Calculated properties

Within r2SCAN+rVV10, GaAlSb2 in I-42d, no. 122 is found to have a bulk modulus B0 of 57 GPa. Within r2SCAN, Mg3Se2S in Cc is found to have a bulk modulus B0 of 53 GPa. LiMo8O12(PO4)8 in P-1 was studied in r2SCAN+U, where its bulk modulus B0 equals 55 GPa. Within r2SCAN, Nd2Co3Al9 in Cmcm, no. 63 is found to have a bulk modulus B0 of 114 GPa. Within r2SCAN, MoNi9Ga2 in P4/mmm, no. 123 is found to have a bulk modulus B0 of 219 GPa. Within PBEsol, LaNiCd in Cmcm, no. 63 is found to have a bulk modulus B0 of 66 GPa. As measured, MnS (Fm-3m) has a bulk modulus of 81 GPa (298 K, isothermal). zinc blende manganese monosulfide was studied in r2SCAN+rVV10, where its bulk modulus B0 equals 62 GPa. rubidium difluorophosphate (RbPO2F2) in Pnma, no. 62 was studied in r2SCAN, where its bulk modulus B0 equals 19 GPa. Within r2SCAN, Ca2Mg(CO3)3 in P31c, no. 159 is found to have a bulk modulus B0 of 93 GPa. CrB-type YSi in Cmcm was studied in r2SCAN, where its bulk modulus B0 equals 93 GPa. Fe2B7 in Pbam, no. 55 was studied in r2SCAN, where its bulk modulus B0 equals 267 GPa. Ca5Y3Se8 in R-3m, no. 166 was studied in r2SCAN+rVV10, where its bulk modulus B0 equals 65 GPa. Within r2SCAN, cubic pyrochlore calcium pyrotantalate is found to have a bulk modulus B0 of 164 GPa.